Computed values

[ωB97M-V//ωB97X-D3(BJ)] gaseous CuCl(NCMe), name: (acetonitrile)chlorocopper: N 2p character of the excess-electron orbital in the relaxed anion = 37 %, C 2p character of the excess-electron orbital in the relaxed anion = 30 %, C 2s character of the excess-electron orbital in the relaxed anion = 12 %, H 1s character of the excess-electron orbital in the relaxed anion = 5 %, proportion of the added electron's orbital lying outside the occupied shells of the free atoms at the optimized anion geometry = 12 %, root-mean-square orbital radius r_rms of the excess electron (relaxed anion) = 2.0 Å
[ωB97M-V//ωB97X-D3(BJ)] gaseous NsBu2, name: di-sec-butylaminyl radical: N 2p character of the excess-electron orbital in the relaxed anion = 76 %, C 2p character of the excess-electron orbital in the relaxed anion = 9 %, H 1s character of the excess-electron orbital in the relaxed anion = 8 %, root-mean-square orbital radius r_rms of the excess electron (relaxed anion) = 1.6 Å